DFT results

According to PBE, Ti replacing Mo (site 2 of 2) in VMoN2 (vanadium molybdenum nitride) (#164) (substitution level 1/8) has a substitution energy E_sub of -2.35 eV. At the revPBE level, Cu replacing Ge in a sheet of GeSe (substitution level 1/16) (remark: doubtful: it includes the strain energy of another functional's geometry) shows a substitution energy E_sub of 0.93 eV. At the PBEsol level, Ta substituting for Mo in W2MoSi6 (C222) (1 in 4) shows a substitution energy E_sub of 0.03 eV. At the PET-OMAD-S+D3(BJ) (machine-learned potential) level, Ta replacing Mo (site 3 of 3) in WMo3S6Se2 (#8) (substitution level 1/6) shows a substitution energy E_sub of -0.56 eV. According to MACE-MPA-0 (machine-learned potential), C replacing N (site 2 of 3) in B4N3P (#8) (substitution level 1/12) has a substitution energy E_sub of 1.79 eV. According to PBEsol, Cu replacing Pd in PtPdSi (platinum palladium silicide) (#119) (substitution level 1/8) has a substitution energy E_sub of 1.11 eV. At the r²SCAN+D3(BJ)-ATM level, Sb replacing Pt in TiPtSe4 (titanium platinum selenide) (#164) (substitution level 1/6) (remark: doubtful: it includes the strain energy of another functional's geometry) shows a substitution energy E_sub of 0.94 eV. At the PBEsol level, In replacing Ge in ordered Si0.75Ge0.25C (#215) (substitution level 1/4) (remark: doubtful: it includes the strain energy of another functional's geometry) shows a substitution energy E_sub of 2.81 eV.